First-principles data

Q: What does GGA-PBEsol give for HfSn2SiO8 [Cmm2, no. 35]?
A: The hole mass (harmonic mean over directions) is 1.647 m_e.

Q: What does GGA-PBEsol give for TiZr2HfO8 [Pm, no. 6] (biaxially strained by +2.4% in the (001) plane) (remark: doubtful)?
A: The hole mass (harmonic mean over directions) is 1.665 m_e.